Simulation summary

With r2SCAN, we obtain for bulk AlP (F-43m) in which 1.56% of the aluminum sites are occupied by beryllium (impurity density 3.8×10²⁰ cm⁻³) (periodic dopants in charge state q = 0, undoped lattice parameters from r2SCAN) (remark: the same calculation in HSE06 missed its lab check) a change from spin-orbit coupling in the optical effective mass (undoped host with as many holes in rigid bands) of 8 %. Calculations on bulk GaP (F-43m) in which 3.12% of the phosphorus sites are occupied by tellurium (impurity density 7.7×10²⁰ cm⁻³) (periodic dopants in charge state q = 0, undoped lattice parameters from r2SCAN) with r2SCAN (remark: the same calculation in HSE06 missed its lab check) yield a change from spin-orbit coupling in the optical effective mass (undoped host with as many electrons in rigid bands) of 0.0 %. Calculations on cubic SrTiO3 (Pm-3m) with W on 12.5% of the Ti sites (2.1×10²¹ cm⁻³) (periodic array of neutral dopants, at the undoped r2SCAN lattice) with r2SCAN (remark: the same calculation in HSE06 missed its lab check) yield a change from spin-orbit coupling in the optical effective mass (undoped host with as many electrons in rigid bands) of 0.0 %.